Task: estimate the learned potential, on a structure that it relaxed and DFT didn't result for a (0 0 1)-oriented Ba2Sc3Rh9 surface (Immm).
Answer: adsorption energy of H by a learned potential, which relaxed the structure -0.60 eV, adsorption energy of N by a learned potential, which relaxed the structure -0.11 eV and adsorption energy of H less that of N by a learned potential, which relaxed the structure -0.49 eV

Q: What does PBEsol give for TiN-gated stack of 1.8-nm-thick HfO2 on 0.7-nm-thick SiO2 with 1 C at the second atomic plane and with 3 of the O-plane sites and 4 of the contact-plane sites left empty?
A: The work of separation is 9.54 J/m².